Calculated properties

O vacancy near the amorphous HfO2/amorphous InGaZn4O7 interface, site in the amorphous HfO2 film, 3.1 Å off interface 2, bonds to 3 hafnium and 1 zinc by HSE (remark: one site in one model; one charge is only metastable; this method missed its lab check; includes rebonding) => vertical charge transition level above the VBM of amorphous InGaZn4O7 (charge 0 → +1) 2.06 eV, structural relaxation energy after vertical charging, q = 0 to q = +1 1.55 eV, 1D configuration coordinate offset ΔQ, charge states +1/0 6.7 amu^½ Å
O vacancy near the amorphous Al2O3/amorphous InGaZn4O7 interface, a-Al2O3 side, 3.9 Å from interface 2, site with 4 Al nearest neighbors by HSE (remark: one site in one model; one charge is only metastable; a nearby site is lower; a lower state of another sort isn't counted; a lower structure may be missing; this method missed its lab check; includes rebonding) => vertical charge transition level above the VBM of amorphous InGaZn4O7 (charge +1 → +2) 1.52 eV, structural relaxation energy after vertical charging, q = +1 to q = +2 2.67 eV, 1D configuration coordinate offset ΔQ, charge states +2/+1 11.5 amu^½ Å